Calculated properties

According to r2SCAN, scandium nickel germanide (Sc3Ni8Ge) (space group R3m) has a Ni–Ni nearest-neighbor distance of 2.38 Å, a distance between the nearest nickel and germanium atoms of 2.57 Å and a distance between the nearest scandium and nickel atoms of 2.70 Å.
At the r2SCAN level, palladium zinc antimonide (Pd3ZnSb8) (space group R-3) shows a number of 4d electrons per palladium atom in filled states of 9.2, a Pd 4d-band center vs. EF (occupied states) of -3.84 eV, a number of 3d electrons per zinc atom in filled states of 9.9, a Zn 3d-band center vs. EF (occupied states) of -7.50 eV, a number of 5s electrons per antimony atom in filled states of 1.8 and a Sb 5s-band center vs. EF (occupied states) of -9.23 eV.
At the r2SCAN level, intermetallic Sr3Ag8Al3 (space group C2/m) shows a mean net atomic charge of Sr from Bader analysis of 1.39 e, a mean net atomic charge of Ag from Bader analysis of -0.84 e and a mean net atomic charge of Al from Bader analysis of 0.86 e.
According to r2SCAN+rVV10, beta-CsSnBr3 has a distance between the nearest tin and bromine atoms of 2.90 Å and a distance between the nearest cesium and bromine atoms of 3.72 Å.